- Zn$_2$Al$_7$ (P-31m), cadmium-for-zinc substitution, 1-in-6 replacement: rMS-RPBEl (remark: doubtful: it includes the strain energy of another functional's geometry) substitution energy 0.37 eV
- La$_2$HfRh$_4$Ge$_3$ (P-4m2): r2SCAN meta-GGA lattice constant a 4.209 Å, lattice constant c 10.85 Å